LAK + Boltzmann transport with a constant mean free path gives LiMo6S8 (space group R-3) (r2SCAN structure) (remark: not checked against measurements) a transverse orbital magnetoresistance ratio averaged over three axes for field times mean free path of 100 T nm of 2.4 %, a transverse orbital magnetoresistance ratio averaged over three axes for field times mean free path of 1000 T nm of 52 %, an orbital LMR at B × MFP = 100 T nm (mean of three axes) of 1.6 % and an orbital LMR at B × MFP = 1000 T nm (mean of three axes) of 30 %.